[r²SCAN+rVV10] P21/c monoclinic phase of ZrO2 with Sr dopants at 3.12% of cation sites and charge-neutralizing O vacancies at 1.56% of sites, epitaxial constraint: polar phase (111), biaxial strain +3%, orientation of lowest energy for this phase, 1 SQS, Zr31SrO63: volume per cation = 34.65 Å³, average biaxial film stress σf (compressive negative) = 0.9 GPa
[HSE06 ΔSCF on r²SCAN geometries] amorphous In2O3, In atom (neighbours O at 2.12, 2.15, 2.17, 2.17, 2.18 and 2.20 Å; nearest metal In at 3.15 Å; 2.85 Å from the defect) at interstitial H (charge +1; as a hydroxyl; nearest metals In at 2.5 Å, In at 2.6 Å, In at 2.7 Å, In at 2.7 Å and In at 2.7 Å) (remark: not checked against measurements; a learned potential made the glass; without the cell's charged background, about 0.2 eV higher per unit of positive charge): In 3d core-level shift (CLS) from the mean In binding energy in the pristine film = -0.01 eV
[a mean-field microkinetic model on r²SCAN+rVV10//rev-vdW-DF2 (worse than guessing on published processes)] thermal ALD of RhSi on Si-terminated MnP-type RhSi(011) (axes b < a < c) from RhH(PF3)4, then SiHCl3, then H2, doses: 10 Pa for 2 s then 100 Pa for 10 s then 100 Pa for 10 s, with 5 s purges (remark: this model missed its lab check; growth from the precursor alone may be false; no growth of RhSi; that may be false, as this functional puts deposition too far uphill; not yet steady): net number of Rh atoms deposited per unit area per cycle at 200 °C = 0.00 atoms/nm², net number of Si atoms deposited per unit area per cycle at 200 °C = 0.00 atoms/nm², net number of Rh atoms deposited per unit area per cycle at 300 °C = 0.14 atoms/nm², net number of Si atoms deposited per unit area per cycle at 300 °C = 0.15 atoms/nm²
[r²SCAN+rVV10] adsorbed O2 on TMS-capped α-cristobalite SiO2(101), 2.4 O-TMS/nm² and 2.4 OH/nm², coverage 0.61 × 10¹⁴ cm⁻², molecular state (remark: one of several forms of this termination; at best metastable, as a reacted form is lower in r2SCAN+rVV10): net Bader charge of the adsorbate = -0.02 e, adsorbate-induced shift of the vacuum level = 0.01 eV, magnitude of the net Hirshfeld spin moment on the adsorbate = 1.97 Bohr magnetons
[GGA-PBEsol] a 2-atom In cluster on Al(111), lowest form found, unreacted with the surface (remark: the same calculation in r2SCAN+rVV10 missed its lab check): energy gain per atom on clustering of isolated adatoms (positive if clustering is favourable) = 0.10 eV, energy to remove one atom from the cluster as an isolated adatom = 0.20 eV, average binding energy per atom of the supported cluster, free-atom reference (positive = bound) = 2.61 eV
[rev-vdW-DF2//r²SCAN+rVV10] Si(100)-(2×1):H (one H on each dimer atom) with 3.4 H per nm² replaced by F, removal of one surface atom as SiF2(g), periodic surface cell, 1.18 nm² in area (remark: not checked against measurements; an upper bound): energy of removal at the most favourable site found, using surface ligands where any are needed = 4.63 eV
[transition-state theory on rev-vdW-DF2//r²SCAN+rVV10] amorphous Ta2O5 surface with an OH density of 4.7 nm⁻², reaction RuCpEt(CO)2 → Ru(C5H5)Et(CO)* + CO (RuCpEt(CO)2 = dicarbonyl(cyclopentadienyl)(ethyl)ruthenium), 1.27 nm² surface unit cell, gas-phase pressure of 10 Pa (remark: this method missed its lab check on sticking probabilities; one patch of a glass that a learned potential made; the saddle may be that of another motion; the slab has a lower form; with estimated vibrations): lg(k/s⁻¹) for the reaction starting from the adsorbed state, 250 °C = -8.7
[LAK on r²SCAN geometries] low-density amorphous structure of InGaZnO4 at 5.53 grams per cubic centimetre, O atom (bonded to 1 In and 2 Ga; 3.13 Å from the defect) at an O vacancy holding two H (charge 0; as two H on metals; the missing O was bonded to 3 In and 1 Ga; nearest metals Ga at 1.9 Å, In at 2.3 Å, In at 2.4 Å, In at 2.8 Å and In at 3.6 Å) (remark: such values missed their lab check; a learned potential made the glass; includes a lasting rearrangement of the glass): ¹⁷O C_Q = 3.87 MHz